{"compound": "NiCu", "space_group": "P63/mmc", "system": "(10-10) surface, 4.3 Å film", "method": "PET-OMat-S (machine-learned potential)", "surface formation energy [J m⁻²]": 1.84}
{"compound": "orthorhombic Ag2GeO3 (100)", "space_group": "Cmc2_1, No. 36", "system": "14.5 Å thin film", "method": "MACE-MPA-0 (machine-learned potential)", "surface formation energy [J m⁻²]": 0.19}
{"compound": "orthorhombic Tl3ClBr2 (001)", "space_group": "Immm, No. 71", "system": "13.7 Å thin film", "method": "LDA", "remark": "doubtful: it includes the strain energy of another functional's geometry", "surface formation energy [J m⁻²]": 0.27}
{"compound": "GdNbO4", "space_group": "I41/a", "system": "(001) surface, 11.0 Å film", "method": "PBEsol", "surface formation energy [J m⁻²]": 0.87}
{"compound": "monoclinic Ca3Ag2F8 (100)", "space_group": "P2/m, No. 10", "system": "6.7 Å thin film", "method": "HSE06", "surface formation energy [J m⁻²]": 0.25}
{"compound": "monoclinic Ag2Te2S (010)", "space_group": "C2/m, No. 12", "system": "8.5 Å thin film", "method": "HSE06", "remark": "doubtful: it includes the strain energy of another functional's geometry", "surface formation energy [J m⁻²]": 0.23}
{"compound": "rhombohedral CaCu2Si (11-20)", "space_group": "R-3m, No. 166", "system": "4.1 Å thin film", "method": "r2SCAN", "surface formation energy [J m⁻²]": 1.17}
{"compound": "SrCu2Se2", "space_group": "P-3m1", "system": "(11-20) surface, 8.2 Å film", "method": "N12", "remark": "doubtful: it includes the strain energy of another functional's geometry", "surface formation energy [J m⁻²]": 0.30}
{"compound": "hexagonal Sc3RhIn3Sn2 (10-10)", "space_group": "P-62m, No. 189", "system": "19.0 Å thin film", "method": "r2SCAN", "surface formation energy [J m⁻²]": 0.79}
{"compound": "monoclinic Ru3Pt2Ag (010)", "space_group": "Cm, No. 8", "system": "4.1 Å thin film", "method": "mBEEF", "remark": "doubtful: it includes the strain energy of another functional's geometry", "surface formation energy [J m⁻²]": 2.14}
{"compound": "tetragonal MnRh5Cu2 (100)", "space_group": "I4/mmm, No. 139", "system": "7.5 Å thin film", "method": "PET-OMat-S (machine-learned potential)", "surface formation energy [J m⁻²]": 2.11}
{"compound": "rhombohedral VCo2Si3 (11-20)", "space_group": "R3m, No. 160", "system": "5.6 Å thin film", "method": "r2SCAN", "surface formation energy [J m⁻²]": 2.29}
{"compound": "orthorhombic Mg3SSe2 (100)", "space_group": "Immm, No. 71", "system": "7.6 Å thin film", "method": "PET-OMat-S (machine-learned potential)", "surface formation energy [J m⁻²]": 0.67}
{"compound": "Ba2CN2Br2", "space_group": "C2/m", "system": "(010) surface, 9.2 Å film", "method": "LDA", "remark": "doubtful: it includes the strain energy of another functional's geometry", "surface formation energy [J m⁻²]": 0.44}
{"compound": "tetragonal CsF2 (001)", "space_group": "I4/mmm, No. 139", "system": "10.7 Å thin film", "method": "vdW-DF3-opt1", "remark": "doubtful: it includes the strain energy of another functional's geometry", "surface formation energy [J m⁻²]": 0.31}
{"compound": "Nb2W2Mo", "space_group": "Fmm2", "system": "(010) surface, 6.8 Å film", "method": "r2SCAN", "surface formation energy [J m⁻²]": 3.01}
{"compound": "LaPd8In2", "space_group": "P-1", "system": "(010) surface, 6.2 Å film", "method": "r2SCAN", "surface formation energy [J m⁻²]": 1.33}
{"compound": "monoclinic BaPd2SnSb (010)", "space_group": "P2_1/m, No. 11", "system": "9.3 Å thin film", "method": "WC", "remark": "doubtful: it includes the strain energy of another functional's geometry", "surface formation energy [J m⁻²]": 0.91}
{"compound": "MgHf2Zr", "space_group": "P4mm", "system": "(110) surface, 8.8 Å film", "method": "r²SCAN+SOC", "remark": "doubtful: it includes the strain energy of another functional's geometry", "surface formation energy [J m⁻²]": 1.65}
{"compound": "tetragonal NaAlSe2 (110)", "space_group": "I-42d, No. 122", "system": "7.0 Å thin film", "method": "PBEsol", "surface formation energy [J m⁻²]": 0.47}
{"compound": "ZnSeF", "space_group": "C2", "system": "(100) surface, 13.6 Å film", "method": "HSEsol", "remark": "doubtful: it includes the strain energy of another functional's geometry", "surface formation energy [J m⁻²]": 0.34}
{"compound": "tetragonal PdTi2Ge2 (100)", "space_group": "P4/mbm, No. 127", "system": "9.6 Å thin film", "method": "r2SCAN", "surface formation energy [J m⁻²]": 1.83}
{"compound": "rhombohedral Co2PdNi4 (11-20)", "space_group": "R3m, No. 160", "system": "5.0 Å thin film", "method": "SevenNet-l3i5 (machine-learned potential)", "surface formation energy [J m⁻²]": 2.10}
{"compound": "tetragonal Ba2InO3Br (100)", "space_group": "P4/nmm, No. 129", "system": "8.5 Å thin film", "method": "PBEsol", "surface formation energy [J m⁻²]": 0.64}
{"compound": "Y2NiAl4Si2", "space_group": "I4/mmm", "system": "(101) surface, 8.0 Å film", "method": "HSE06", "remark": "doubtful: it includes the strain energy of another functional's geometry", "surface formation energy [J m⁻²]": 1.44}
{"compound": "tetragonal GaSb (001)", "space_group": "P4_2/mnm, No. 136", "system": "6.5 Å thin film", "method": "r2SCAN", "surface formation energy [J m⁻²]": 0.49}
{"compound": "monoclinic CrP2 (100)", "space_group": "C2/m, No. 12", "system": "14.1 Å thin film", "method": "OFR2", "remark": "doubtful: it includes the strain energy of another functional's geometry", "surface formation energy [J m⁻²]": 1.53}
{"compound": "tetragonal Co8Ga (001)", "space_group": "I4/mmm, No. 139", "system": "7.0 Å thin film", "method": "SOGGA", "remark": "doubtful: it includes the strain energy of another functional's geometry", "surface formation energy [J m⁻²]": 2.92}
{"compound": "orthorhombic Ba2MgAsSb (100)", "space_group": "Cmc2_1, No. 36", "system": "4.7 Å thin film", "method": "PET-MAD-S 1.6 (machine-learned potential)", "surface formation energy [J m⁻²]": 0.53}
{"compound": "BaCa2P2", "space_group": "P-3m1", "system": "(10-11) surface, 14.5 Å film", "method": "PBEsol", "surface formation energy [J m⁻²]": 0.50}
{"compound": "tetragonal NiAgCu2 (100)", "space_group": "I4/mmm, No. 139", "system": "3.7 Å thin film", "method": "HISS", "remark": "doubtful: it includes the strain energy of another functional's geometry", "surface formation energy [J m⁻²]": 1.24}
{"compound": "VRu3", "space_group": "P63/mmc", "system": "(10-10) surface, 9.3 Å film", "method": "r²SCAN+SOC", "surface formation energy [J m⁻²]": 2.52}